Calculated properties

Compound & Symmetry & Case & Functional & Remark & Substitution energy [eV] \\
\hline
orthorhombic SnCu$_2$Ag & Pmn2$_1$, #31 & indium-for-tin substitution, 1 in 8 & PBEsol & - & 0.0 \\
rock-salt germanium carbide & - & nitrogen-for-carbon substitution, 1 in 16 & LAK & doubtful: it includes the strain energy of another functional's geometry & -2.1 \\
trigonal Pt$_2$SrBaAs$_2$ & P$\bar{3}$m1, #164 & calcium-for-barium substitution, 1 in 4 & PET-OMat-S (machine-learned potential) & - & 0.2 \\
triclinic Mn$_4$MgO$_6$ & P$\bar{1}$, #2 & ruthenium-for-manganese substitution (site 1 of 2), 1 in 12 & r2SCAN+rVV10 & doubtful: it includes the strain energy of another functional's geometry & 3.8 \\